Calculated properties

Q: What does TPSS give for cubic InCuRhZr [F-43m]?
A: The density of states within about 0.2 eV of the Fermi level is 0.736 states/eV per atom and the mean Fermi velocity is 3.502 10⁵ m/s.

Task: estimate the HSE06 result for cubic Cu3AsS4 [P-43m] (+1% uniaxial strain along [001]).
Answer: density of states within about 0.2 eV of the Fermi level 0.104 states/eV per atom

Task: estimate the OFR2 result for tetragonal Pd5CrP [P4/mmm].
Answer: density of states within about 0.2 eV of the Fermi level 0.693 states/eV per atom, spin polarisation near the Fermi level 76.59 % and largest spin moment on one atom 3.354 μB

Q: What does LDA give for CoAl2Ge2 [C2/m]?
A: The density of states within about 0.2 eV of the Fermi level is 0.344 states/eV per atom.

Q: What does MS-B86bl give for rhombohedral NiFeLa2O6 [R-3]?
A: The density of states within about 0.2 eV of the Fermi level is 0.475 states/eV per atom, the spin polarisation near the Fermi level is -99.17 % and the largest spin moment on one atom is 1.975 μB.

Q: What does mTASK give for tetragonal SmSF [P4/nmm] (at 16 GPa)?
A: The density of states within about 0.2 eV of the Fermi level is 0.891 states/eV per atom, the spin polarisation near the Fermi level is 99.97 % and the largest spin moment on one atom is 5.056 μB.

Q: What does r2SCAN give for rhombohedral Cr2Ti2HfN5 [R3m] (-2.4% biaxial strain in the (10-10) plane)?
A: The density of states within about 0.2 eV of the Fermi level is 0.276 states/eV per atom, the spin polarisation near the Fermi level is -25.76 %, the largest spin moment on one atom is 2.334 μB, the energy relative to the unstrained cell is 20.41 meV/atom and the mean in-plane stress, positive in tension is -14.50 GPa.

Q: What does PBEsol give for MnP-type ZrTe [Pnma] (at 2 GPa)?
A: The density of states within about 0.2 eV of the Fermi level is 0.401 states/eV per atom.

Q: What does PBEsol give for rhombohedral BiIn2Cu [R3m] (+1.2% biaxial strain in the (0001) plane)?
A: The density of states within about 0.2 eV of the Fermi level is 0.439 states/eV per atom, the mean Fermi velocity is 9.102 10⁵ m/s and the mean in-plane stress, positive in tension is 0.896 GPa.

Q: What does r2SCAN give for tetragonal Ag2CoSc3 [P4/mmm]?
A: The density of states within about 0.2 eV of the Fermi level is 0.600 states/eV per atom, the spin polarisation near the Fermi level is 14.10 % and the largest spin moment on one atom is 1.295 μB.

Task: estimate the HSE06 result for tetragonal Co4WTa5 [P4/mmm] (at 3 GPa).
Answer: density of states within about 0.2 eV of the Fermi level 0.716 states/eV per atom

Q: What does vdW-DF3-opt1 give for tetragonal Al2WZr2 [P4/mbm]?
A: The density of states within about 0.2 eV of the Fermi level is 0.643 states/eV per atom.

Task: estimate the HSE06 result for orthorhombic V2HfN2 [Immm].
Answer: density of states within about 0.2 eV of the Fermi level 0.432 states/eV per atom, shear modulus (Hill average) 137.4 GPa, Young's modulus (Hill average) 349.0 GPa, Poisson's ratio (Hill average) 0.270, longitudinal speed of sound in a polycrystal 6.954 km/s and transverse speed of sound in a polycrystal 3.902 km/s

Task: estimate the PBEsol result for Y2Zr2Rh3 [R-3m].
Answer: density of states within about 0.2 eV of the Fermi level 0.689 states/eV per atom

Q: What does HISS give for rhombohedral PtPd2CoSe6 [R-3]?
A: The density of states within about 0.2 eV of the Fermi level is 0.343 states/eV per atom.

Q: What does OFR2 give for tetragonal AgCs2GeBr5Cl [I4mm] (on the lattice of Cs2AgPbBr5Cl)?
A: The density of states within about 0.2 eV of the Fermi level is 0.170 states/eV per atom.

Task: estimate the LDA result for tetragonal MoZr4N4 [I4/m] (-1.5% biaxial strain in the (001) plane).
Answer: density of states within about 0.2 eV of the Fermi level 0.212 states/eV per atom

Q: What does OFR2 give for Cr2TiW2N5 [P3m1] (+2% biaxial strain in the (0001) plane)?
A: The density of states within about 0.2 eV of the Fermi level is 0.510 states/eV per atom, the spin polarisation near the Fermi level is 62.75 % and the largest spin moment on one atom is 1.575 μB.

Task: estimate the r²SCAN+SOC result for cubic AuFe4Mo [F-43m] (+2% biaxial strain in the (001) plane) (remark: doubtful: the result may owe much to the strain of another method's geometry).
Answer: density of states within about 0.2 eV of the Fermi level 0.663 states/eV per atom and largest spin moment on one atom 2.371 μB

Task: estimate the LDA result for Mo2TiSi2C5 [P3m1].
Answer: density of states within about 0.2 eV of the Fermi level 0.577 states/eV per atom

Task: estimate the PBEsol result for YCoGa5 [P4/mmm].
Answer: density of states within about 0.2 eV of the Fermi level 0.269 states/eV per atom

Task: estimate the LDA result for SrFe2Se6 [P-31m] (at 0.5 GPa) (remark: doubtful: the cell's symmetry or starting geometry may have kept it from a lower structure).
Answer: density of states within about 0.2 eV of the Fermi level 0.789 states/eV per atom, spin polarisation near the Fermi level -2.81 % and largest spin moment on one atom 0.478 μB

Task: estimate the TPSS result for Ca2Ir4LiSi3 [P-4m2].
Answer: density of states within about 0.2 eV of the Fermi level 0.337 states/eV per atom

Task: estimate the PBEsol result for NiAs-type scandium monotelluride (-2.4% uniaxial strain along [11-20]).
Answer: density of states within about 0.2 eV of the Fermi level 0.821 states/eV per atom, mean Fermi velocity 3.154 10⁵ m/s and uniaxial stress, positive in tension -1.706 GPa